Simulation summary

At the GGA-PBEsol level, the (001) surface of monoclinic LaTaO4 [P21/c] (7.6 Å film) shows a mean NN distance of 1.978 angstrom, an extent of the slab's atomic coordinates along the surface normal of 6.932 angstrom and a minimum interatomic distance of 1.840 angstrom.
At the GGA-PBEsol level, the (100) facet of orthorhombic PdNiGe [Pmn2_1] (3.9-Å-thick slab) shows a mean NN distance of 2.411 angstrom, an extent of the slab's atomic coordinates along the surface normal of 2.712 angstrom and a minimum interatomic distance of 2.314 angstrom.
At the GGA-PBEsol level, the (100) facet of orthorhombic HfO2 [Pca2_1] (10.4-Å-thick slab) shows a mean NN distance of 2.002 angstrom, an extent of the slab's atomic coordinates along the surface normal of 10.13 angstrom and a minimum interatomic distance of 1.961 angstrom.
At the GGA-PBE level, the (110) facet of orthorhombic Fe2CoAg [Pmmm] (4.3-Å-thick slab) shows a mean NN distance of 2.416 angstrom, an extent of the slab's atomic coordinates along the surface normal of 3.047 angstrom and a minimum interatomic distance of 2.306 angstrom.
At the r2SCAN meta-GGA level, the (010) facet of orthorhombic NbWMo [Fmm2] (11.3-Å-thick slab) shows a mean NN distance of 2.721 angstrom, an extent of the slab's atomic coordinates along the surface normal of 9.147 angstrom and a minimum interatomic distance of 2.681 angstrom.
At the GGA-PBE level, a film with its surfaces parallel to the (100) planes of AuAl (thickness of about 13 Å, with substitution of the outermost Al by Sn) shows a mean NN distance of 2.632 angstrom, a distance between the outermost atomic planes of 12.52 angstrom and a separation between a replacement atom and the closest atom in the rest of the thin film of 2.890 angstrom.
At the GGA-PBE level, the (100) facet of orthorhombic TiSnAs2Te2 [Imm2] (3.6-Å-thick slab) shows a mean NN distance of 2.587 angstrom, an extent of the slab's atomic coordinates along the surface normal of 3.469 angstrom and a minimum interatomic distance of 2.377 angstrom.
According to GGA-PBEsol, the (11-20) facet of hexagonal TaP [P-6m2] (11.5-Å-thick slab) has a mean NN distance of 2.491 angstrom, an extent of the slab's atomic coordinates along the surface normal of 9.975 angstrom and a minimum interatomic distance of 2.451 angstrom.
According to GGA-PBEsol, the (010) facet of orthorhombic W2GeSi3 [Amm2] (6.9-Å-thick slab) has a mean NN distance of 2.533 angstrom, an extent of the slab's atomic coordinates along the surface normal of 5.058 angstrom and a minimum interatomic distance of 2.467 angstrom.
At the GGA-PBEsol level, a (010) film of GaAl2N3 (about 14 Å thick ({110} on the underlying cubic axes), with Y for the outermost Al) shows a mean NN distance of 1.932 angstrom, a distance between the outermost atomic planes of 13.24 angstrom and a separation between a replacement atom and the closest atom in the rest of the thin film of 2.136 angstrom.
According to GGA-PBEsol, the (110) facet of B1 PbS (8.3-Å-thick slab) has a mean NN distance of 2.727 angstrom, an extent of the slab's atomic coordinates along the surface normal of 6.289 angstrom and a minimum interatomic distance of 2.723 angstrom.
At the GGA-PBE level, the (11-20) facet of rhombohedral LaAlO3 (5.4-Å-thick slab) shows a mean NN distance of 1.957 angstrom, an extent of the slab's atomic coordinates along the surface normal of 4.637 angstrom and a minimum interatomic distance of 1.822 angstrom.
At the r²SCAN+D3(BJ) level, a freestanding sheet of monoclinic NbWSe4 [Cm] (1 layer thick) shows a mean NN distance of 2.545 angstrom, a distance between the outermost atomic planes of 3.395 angstrom, a unit cell dimension a of 3.388 angstrom and a unit cell dimension b of 5.870 angstrom.
At the GGA-PBE level, the (001) facet of cubic In [Fm-3m] (9.5-Å-thick slab) shows a mean NN distance of 3.364 angstrom, an extent of the slab's atomic coordinates along the surface normal of 7.193 angstrom and a minimum interatomic distance of 3.341 angstrom.
According to GGA-PBEsol, the (100) surface of WPtNi [Imm2] (4.1 Å film) has a mean NN distance of 2.487 angstrom, an extent of the slab's atomic coordinates along the surface normal of 2.727 angstrom and a minimum interatomic distance of 2.308 angstrom.
At the GGA-PBEsol level, the (11-20) surface of TiRh [P-6m2] (8.6 Å film) shows a mean NN distance of 2.583 angstrom, an extent of the slab's atomic coordinates along the surface normal of 7.243 angstrom and a minimum interatomic distance of 2.549 angstrom.
According to GGA-PBE, the (100) facet of tetragonal GeSc2Te4 [I-4m2] (5.9-Å-thick slab) has a mean NN distance of 2.784 angstrom, an extent of the slab's atomic coordinates along the surface normal of 3.757 angstrom and a minimum interatomic distance of 2.752 angstrom.
At the GGA-PBE level, the (0001) facet of trigonal LuF3 [P-3c1] (6.8-Å-thick slab) shows a mean NN distance of 2.269 angstrom, an extent of the slab's atomic coordinates along the surface normal of 5.780 angstrom and a minimum interatomic distance of 2.218 angstrom.
According to GGA-PBE, the (100) facet of tetragonal YTiSi [P4/nmm] (10.1-Å-thick slab) has a mean NN distance of 2.739 angstrom, an extent of the slab's atomic coordinates along the surface normal of 8.026 angstrom and a minimum interatomic distance of 2.589 angstrom.
According to GGA-PBEsol, the (11-20) facet of WC-type TaN (4.4-Å-thick slab) has a mean NN distance of 2.104 angstrom, an extent of the slab's atomic coordinates along the surface normal of 2.761 angstrom and a minimum interatomic distance of 2.060 angstrom.
At the GGA-PBEsol level, the (111) facet of AuCu3-type MgPd3 (9.0-Å-thick slab) shows a mean NN distance of 2.739 angstrom, an extent of the slab's atomic coordinates along the surface normal of 6.775 angstrom and a minimum interatomic distance of 2.729 angstrom.
At the r2SCAN meta-GGA level, the (11-20) facet of trigonal ScGaN2 [P3m1] (8.4-Å-thick slab) shows a mean NN distance of 1.949 angstrom, an extent of the slab's atomic coordinates along the surface normal of 6.962 angstrom and a minimum interatomic distance of 1.858 angstrom.
According to GGA-PBEsol, the (100) surface of TiNbO4 [Cmmm] (13.2 Å film) has a mean NN distance of 1.906 angstrom, an extent of the slab's atomic coordinates along the surface normal of 12.78 angstrom and a minimum interatomic distance of 1.808 angstrom.
According to GGA-PBE, the (001) facet of monoclinic FeCoNi [P2/m] (12.3-Å-thick slab) has a mean NN distance of 2.473 angstrom, an extent of the slab's atomic coordinates along the surface normal of 10.17 angstrom and a minimum interatomic distance of 2.458 angstrom.
According to GGA-PBE, the (110) facet of tetragonal CrNbO4 [I4_1md] (9.4-Å-thick slab) has a mean NN distance of 1.900 angstrom, an extent of the slab's atomic coordinates along the surface normal of 9.034 angstrom and a minimum interatomic distance of 1.847 angstrom.
According to GGA-PBEsol, the (001) surface of CrNb2CN2 [Immm] (18.4 Å film) has a mean NN distance of 2.089 angstrom, an extent of the slab's atomic coordinates along the surface normal of 16.82 angstrom and a minimum interatomic distance of 2.017 angstrom.
According to GGA-PBEsol, the (010) facet of orthorhombic Mn3Pd2Au [Cmmm] (6.0-Å-thick slab) has a mean NN distance of 2.685 angstrom, an extent of the slab's atomic coordinates along the surface normal of 4.277 angstrom and a minimum interatomic distance of 2.655 angstrom.
At the PBE+D3(BJ) level, a freestanding sheet of rhombohedral MoSeTe [R3m] (1 layer thick) shows a mean NN distance of 2.596 angstrom, a distance between the outermost atomic planes of 3.494 angstrom and a unit cell dimension a of 3.387 angstrom.
According to DFT-LDA, the (110) surface of Fe2CoNi [P4/mmm] (8.1 Å film) has a mean NN distance of 2.350 angstrom, an extent of the slab's atomic coordinates along the surface normal of 6.261 angstrom and a minimum interatomic distance of 2.337 angstrom.
At the GGA-PBE level, the (010) surface of HfZrSi2 [Pmc21] (5.3 Å film) shows a mean NN distance of 2.568 angstrom, an extent of the slab's atomic coordinates along the surface normal of 4.220 angstrom and a minimum interatomic distance of 2.427 angstrom.
At the GGA-PBE level, the (010) surface of MgLa2TiO6 [P21/c] (8.5 Å film) shows a mean NN distance of 2.036 angstrom, an extent of the slab's atomic coordinates along the surface normal of 7.563 angstrom and a minimum interatomic distance of 1.844 angstrom.
According to GGA-PBEsol, a film with its surfaces parallel to the (110) planes of MgZnO2 (parent-cubic {100} orientation, thickness of about 8 Å, with replacement of the outermost zinc by beryllium) has a mean NN distance of 1.938 angstrom, a distance between the outermost atomic planes of 6.302 angstrom and a separation between a replacement atom and the closest atom in the rest of the thin film of 1.623 angstrom.